Calculated properties

r²SCAN predicts that the (210) surface plane of permanganate of potash (KMnO4) (Pnma) (terminated by O over O and KMnO2, from the bulk band edges) has an ionization energy of 8.20 eV. r2SCAN with HSE06 band edges predicts that a Cl_S center in Rh2BaGe4S6 (Pbca) (Wyckoff 8c, x = 0.0, y = 0.55, z = 0.0, in the chemical potential limit that most favors the defect) has a formation energy with Fermi level in mid gap of 0.92 eV.